Simulation summary

At the BLYP level, AgCuAl2 (space group P-6m2, hexagonal) ((10-10) plane strained biaxially by +3%, remaining dimensions unchanged) shows an electronic density of states near the Fermi level (within about 0.2 eV) of 0.267 states/eV per atom.

According to DFT (PBE), TaW6Mo (space group P2/m, monoclinic) ((001) plane strained biaxially by +2%, remaining dimensions unchanged) has an electronic density of states near the Fermi level (within about 0.2 eV) of 0.425 states/eV per atom, a strain-induced change in total energy of 25.03 meV/atom and an average in-plane stress (tensile positive) of 11.82 GPa.

According to DFT (PBE), a two-dimensional structure of Nb2CO2 has an electronic density of states near the Fermi level (within about 0.2 eV) of 0.205 states/eV per atom.

At the MS2 level, rocksalt TaC (ε_biax = +2.25% in the (110) plane) shows an electronic density of states near the Fermi level (within about 0.2 eV) of 0.314 states/eV per atom and an average v_F of 9.511 10⁵ m/s.

According to DFT (PBEsol), KAsTe2 (space group P4/mbm, tetragonal) has an electronic density of states near the Fermi level (within about 0.2 eV) of 0.720 states/eV per atom.

At the DFT (PBEsol) level, Co2Pt3Ni (space group C2/m, monoclinic) ((001) plane strained biaxially by -1.5%, remaining dimensions unchanged) shows an electronic density of states near the Fermi level (within about 0.2 eV) of 1.055 states/eV per atom, a spin polarization near E_F of -62.21 %, a maximum local spin moment of 1.833 Bohr magnetons, a strain-induced change in total energy of 11.21 meV/atom and an average in-plane stress (tensile positive) of -9.503 GPa.

At the DFT (PBE) level, HfN (space group P63/mmc, hexagonal) (starting from the NiAs-type structure) shows an electronic density of states near the Fermi level (within about 0.2 eV) of 0.358 states/eV per atom.

At the DFT (PBE) level, MnP-type VAs shows an electronic density of states near the Fermi level (within about 0.2 eV) of 0.606 states/eV per atom.

According to r2SCAN+D3(BJ), Cd2LiGe (space group F-43m, cubic) has an electronic density of states near the Fermi level (within about 0.2 eV) of 0.347 states/eV per atom and an average v_F of 10.04 10⁵ m/s.

According to LAK, TaWN2 (space group Imm2, orthorhombic) has an electronic density of states near the Fermi level (within about 0.2 eV) of 0.342 states/eV per atom and an average v_F of 5.381 10⁵ m/s.

According to DFT (PBE), AuAgPb6 (space group R-3m, rhombohedral) has an electronic density of states near the Fermi level (within about 0.2 eV) of 0.452 states/eV per atom.

According to WC, Ni2Cu5 (space group C2/m, monoclinic) has an electronic density of states near the Fermi level (within about 0.2 eV) of 0.586 states/eV per atom.

At the r2SCAN+rVV10 level, RuNiGeSi (space group P21/m, monoclinic) (ε_biax = +4.5% in the (010) plane) shows an electronic density of states near the Fermi level (within about 0.2 eV) of 0.412 states/eV per atom.

At the DFT-LDA level, rocksalt TiC (space group Fm-3m, cubic) (under an applied pressure of 12 GPa) shows an electronic density of states near the Fermi level (within about 0.2 eV) of 0.145 states/eV per atom.

According to r2SCAN meta-GGA, Zr2Ni (space group I4/mcm, tetragonal) (under an applied pressure of 6 GPa) has an electronic density of states near the Fermi level (within about 0.2 eV) of 0.870 states/eV per atom.

At the DFT (PBEsol) level, fluorite-type CoSi2 (space group Fm-3m) (+0.5% biaxial strain in the (001) plane) shows an electronic density of states near the Fermi level (within about 0.2 eV) of 0.342 states/eV per atom, an average v_F of 7.499 10⁵ m/s, a strain-induced change in total energy of 0.440 meV/atom and an average in-plane stress (tensile positive) of 1.170 GPa.